SevenNet-0 (machine-learned potential) run on rutile chromium dioxide (P42/mnm, No. 136), +0.5% [001] uniaxial strain finished: energy difference ΔE with respect to the unstrained lattice = 0.145 meV atom⁻¹, uniaxial stress (tension positive) = 0.907 GPa